DFT results

PbFeBr5 (No. 15) by r2SCAN+U+rVV10 => band centre from the valence band top (filled shells, Br 4p) -2.15 eV
LiTlTcBr6 (No. 163) by r2SCAN+rVV10 => band centre from the valence band top (filled shells, Br 4p) -2.17 eV
RbTlMgBr6 (No. 149) by r2SCAN+rVV10 => band centre from the valence band top (filled shells, Br 4p) -1.07 eV
ZrTe2Br5 (No. 12) by r2SCAN+rVV10 => band centre from the valence band top (filled shells, Br 4p) -1.88 eV
Cs2CuPuI6 (No. 12) by r2SCAN+U => band centre from the valence band top (filled shells, Pu 5f) -1.19 eV, electrons per atom (filled shells, I 5p) 5.4, band centre from the valence band top (filled shells, I 5p) -2.01 eV
Pb5H2Cl12 (No. 2) by r2SCAN+rVV10 => band centre from the valence band top (filled shells, Cl 3p) -1.68 eV
Cs4HfTe4 (No. 121) by r2SCAN+rVV10 => band centre from the valence band top (filled shells, Te 5p) -0.90 eV
NaPb2ICl4 (No. 12) by r2SCAN+rVV10 => band centre from the valence band top (filled shells, Cl 3p) -2.58 eV
K2LiGeBr5 (No. 36) by r2SCAN+rVV10 => band centre from the valence band top (filled shells, Br 4p) -1.80 eV
Ba3Ga3As5 (R-3c) by r2SCAN+rVV10 => band centre from the valence band top (filled shells, As 4s) -10.03 eV, electrons per atom (filled shells, As 4p) 4.2, band centre from the valence band top (filled shells, As 4p) -2.07 eV
Li2ZnSiTe4 (No. 82) by r2SCAN+rVV10 => band centre from the valence band top (filled shells, Te 5p) -1.90 eV
CsLi2SbS4 (No. 121) by r2SCAN+rVV10 => band centre from the valence band top (filled shells, S 3p) -1.34 eV
CeH2Cl6 (No. 15) by r2SCAN+rVV10 => band centre from the valence band top (filled shells, Cl 3p) -1.23 eV
In2TeSe4 (I4/m) by r2SCAN+rVV10 => band centre from the valence band top (filled shells, Te 5p) -2.08 eV, electrons per atom (filled shells, Se 4p) 4.4, band centre from the valence band top (filled shells, Se 4p) -2.35 eV
Tl3FeCl5 (No. 97) by r2SCAN+U+rVV10 => band centre from the valence band top (filled shells, Cl 3p) -2.42 eV
YAgTe2 (No. 156) by r2SCAN+rVV10 => band centre from the valence band top (filled shells, Te 5p) -2.46 eV